reduced-density amorphous InGaZnO4 (ρ = 5.24 g cm⁻³), O atom (bonded to 1 In and 2 Ga at 1.86 to 2.17 Å), pristine structure from quench run 6 | r2SCAN with semicore states (remark: such values missed their lab check; a learned potential made the glass) | ¹⁷O quadrupole coupling C_Q (eQV_zz/h): 4.67 MHz
a-In–Ga–Zn–O with cation ratio In:Ga:Zn = 3:1:1, O atom (bonded to 2 In and 1 Ga; 2.86 Å from the defect) at an O vacancy holding one H (charge +1; as H on metal; the missing O was bonded to 3 In and 1 Ga; nearest metals Ga at 1.7 Å, In at 2.3 Å, In at 2.6 Å, In at 2.7 Å and In at 3.3 Å) | HSE06 on r2SCAN geometries (remark: such values missed their lab check; a learned potential made the glass) | ¹⁷O quadrupole coupling C_Q (eQV_zz/h): 6.95 MHz